Crystal; Symmetry; Functional; Result
In2AlGaS6; Cm; MACE-MPA-0+D3(BJ) (machine-learned potential); "Hill-averaged shear modulus GH 26.14 GPa; Young's modulus (Voigt–Reuss–Hill average) 68.56 GPa; VRH Poisson's ratio 0.311; polycrystalline longitudinal sound velocity 4.793 km s⁻¹; vt (polycrystal) 2.509 km s⁻¹; elastic Debye temperature θD 304.1 K"
MgZnO2; R3m; MACE-MPA-0 (machine-learned potential); "Hill-averaged shear modulus GH 45.44 GPa; Young's modulus (Voigt–Reuss–Hill average) 121.2 GPa; elastic stiffness constant C11 205.4 GPa; elastic stiffness constant C12 92.37 GPa; elastic stiffness constant C13 73.94 GPa; elastic stiffness constant C33 202.7 GPa"